DFT results

O vacancy with added H and F near the a-SiO₂/a-InGaZnO₄ interface, 1.3 Å into the a-InGaZnO₄ from interface 1
functional: HSE06
remark: one site in one model; shallow levels aren't counted
charge state stable throughout the band gap of amorphous InGaZnO₄: 2 e

H interstitial near the amorphous Al₂O₃/amorphous InGaZnO₄ interface, amorphous InGaZnO₄ layer, 0.8 Å away from interface 1, bonded to 1 oxygen when the charge is +1, and to 1 gallium and 1 zinc when it is -1
functional: HSE06
remark: one site in one model; shallow levels aren't counted
charge state stable throughout the band gap of amorphous InGaZnO₄: 1 e